First-principles data

When an O atom (in a molecule with no bond to the surface; bonded to C and Si; one of 3 alike) of intact adsorbed SiPh(OMe)3 on SiO2(101) (α-cristobalite, OSiMe3: 2.4 nm⁻², OH: 2.4 nm⁻²) (adsorbed at an areal density of 0.61/nm²) is calculated with HSE06 ΔSCF on r2SCAN+rVV10 geometries (remark: not checked against measurements; one of several forms of this termination), the core-level O 1s binding-energy shift (relative to O bonded to C and Si in gaseous SiPh(OMe)3) is -0.37 eV.
We ran HSE06 (partly with r2SCAN force constants) + T-matrix and Boltzmann transport on Cu_{i} in m-hafnium dioxide ([defect] = 1×10²⁰ cm⁻³, q = +1, ignoring scattering from mobile carriers) (remark: the same calculation in r2SCAN missed its lab check on dopants that give free carriers; the defect's scattering is probably a little low; the host's anharmonic force constants fit less well than usual; rough, as an atom is too loosely held to be harmonic) and found that its mode-averaged phonon-defect scattering rate at ν = 1.5 THz is 8.0 ns⁻¹, its mode-averaged phonon-defect scattering rate at ν = 2 THz is 6.9 ns⁻¹, its mode-averaged phonon-defect scattering rate at ν = 3 THz is 40 ns⁻¹, its mode-averaged phonon-defect scattering rate at ν = 4 THz is 51 ns⁻¹, its mode-averaged phonon-defect scattering rate at ν = 6 THz is 78 ns⁻¹ and its mode-averaged phonon-defect scattering rate at ν = 8 THz is 65 ns⁻¹.